When Ag2BiScSe4 (P2/m) is calculated with HSE06, the theoretical smallest valence-to-conduction band separation at the same k-point is 1.68 eV, the theoretical Eg (with SOC) is 0.69 eV and the theoretical spin-orbit-corrected direct band-gap energy is 1.39 eV.
We ran HSE06 on CaHf4(PO4)6 (R-3) and found that its theoretical smallest valence-to-conduction band separation at the same k-point is 6.86 eV, its theoretical Eg (with SOC) is 6.85 eV and its theoretical spin-orbit-corrected direct band-gap energy is 6.85 eV.
When Li3La2NpSe6 (C2/m) is calculated with HSE06, the theoretical smallest valence-to-conduction band separation at the same k-point is 2.01 eV.
When CaHg2CdF8 (I-4m2) is calculated with HSE06, the theoretical smallest valence-to-conduction band separation at the same k-point is 4.07 eV, the theoretical Eg (with SOC) is 3.92 eV and the theoretical spin-orbit-corrected direct band-gap energy is 3.92 eV.
When Cs2CdGe (Cmcm) is calculated with r2SCAN, the theoretical smallest valence-to-conduction band separation at the same k-point is 0.39 eV.
When NbOI2Cl (C2) is calculated with HSE06, the theoretical smallest valence-to-conduction band separation at the same k-point is 1.88 eV, the theoretical Eg (with SOC) is 1.72 eV and the theoretical spin-orbit-corrected direct band-gap energy is 1.74 eV.
When Cs2BaCd2S4 (C2/m) is calculated with r2SCAN+rVV10, the theoretical smallest valence-to-conduction band separation at the same k-point is 2.25 eV.
When C11H7N5 (Cc) is calculated with HSE06, the theoretical smallest valence-to-conduction band separation at the same k-point is 3.78 eV and the theoretical Eg (with SOC) is 3.71 eV.